Crystal	Space group	Theory	Result
C16H6O8Pb2	C2/m	HSE06	calculated band-gap energy 3.25 eV
titanium vanadium antimonide Ti6VSb	Amm2	r²SCAN	Fermi-level density of states g(E_F) in the presence of SOC 0.83 per eV per atom
intermetallic MgAuZn	I4mm	r²SCAN	per-atom electron population of the occupied Au(5d) states 9.8; mean energy of the filled gold 5d states measured from the Fermi level -5.11 eV; per-atom electron population of the occupied Zn(3d) states 10; mean energy of the filled zinc 3d states measured from the Fermi level -7.71 eV
barium chromium chloride Ba2CrCl6	P21/c	HSE06	maximum absolute local magnetic moment on Cr (atomic-sphere integration) 3.44 μB
intermetallic ErCdGa	P-62m	r²SCAN	average Bader volume of Er 17.7 Å^3; average Bader volume of Cd 22.6 Å^3; average Bader volume of Ga 23.8 Å^3
VOF3	Cm	r2SCAN+rVV10	average Bader volume of V 6.5 Å^3; average Bader volume of O 14.0 Å^3; average Bader volume of F 13.4 Å^3
strontium gold germanide Sr5Au2Ge2	Cmce	r²SCAN	resistivity–mean free path product along the worst axis 50.9 ×10⁻¹⁶ Ω m²
Li3Ni4FeO8	P-1	HSE06	calculated band-gap energy 1.59 eV
barium palladium silicide BaPd3Si2	C2/m	r²SCAN	electric field gradient V_zz at Ba -15.4 ×10²¹ V/m²; EFG asymmetry parameter η at the Ba site 0.35; magnitude of the Ba quadrupole coupling constant 87.9 MHz; highest ν_NQR(Ba) 44.8 MHz
HfPd2Pt5	Fmmm	r²SCAN	C11 369 GPa; C12 195 GPa; C13 151 GPa; C22 314 GPa; C23 203 GPa; C33 336 GPa
Fe2Ni5Pt5	C2/m	r²SCAN	net magnetic moment μ 1.03 μB per atom
RbC2N7O6	P-1	r²SCAN	a-axis electron effective mass 9.2 m_0; electron mass parallel to the b-axis 14 m_0